Calculated properties

| Crystal | Space group | Method | Remark | Result |
|---|---|---|---|---|
| Ge4LiScZn4 | No. 99 | r²SCAN | - | electronic density of states near the Fermi level (within about 0.2 eV) 0.264 states/eV per atom |
| CoCuSe2 | No. 156 | PBE | not the ground state | electronic density of states near the Fermi level (within about 0.2 eV) 0.866 states/eV per atom; average vF 3.401 10⁵ m/s; spin polarisation of the electronic states near the Fermi level 13.42 %; largest atomic spin magnetic moment 1.164 Bohr magnetons |